A Bi_Zn center in cubic magnesium zinc selenide (MgZn7Se8) (space group F-43m, #216) (ordered alloy, Wyckoff position 4b, coordinated by 4 Se at an average distance of 2.47 Å) was studied in DD-RSH-CAM, where its nearest-neighbour Bi–Se distance, charge state +2 equals 2.72 angstrom, its magnitude of the Bi displacement from its lattice site for defect charge +2 equals 0.04 angstrom, its nearest-neighbour Bi–Se distance, charge state +1 equals 2.77 angstrom, its magnitude of the Bi displacement from its lattice site for defect charge +1 equals 0.06 angstrom, its nearest-neighbour Bi–Se distance, charge state 0 equals 2.78 angstrom and its magnitude of the Bi displacement from its lattice site for defect charge 0 equals 0.76 angstrom.